{"compound": "La₃CuSnS₇", "space_group": "No. 173", "method": "r2SCAN meta-GGA", "bulk modulus [GPa]": 58}
{"compound": "VMo₃", "space_group": "No. 225", "system": "at 5 GPa", "method": "SevenNet-0 (machine-learned potential)", "bulk modulus [GPa]": 282}
{"compound": "TaV3B4", "space_group": "P-1", "method": "SevenNet-l3i5 (machine-learned potential)", "bulk modulus [GPa]": 263}
{"compound": "V8Al", "space_group": "Immm", "method": "SevenNet-0 (machine-learned potential)", "bulk modulus [GPa]": 167}